MgZnSe2 [P3m1] by WC => calculated band gap 1.5 eV
barium hexafluorotitanate [R-3m] by DFT (LDA) => calculated band gap 4.4 eV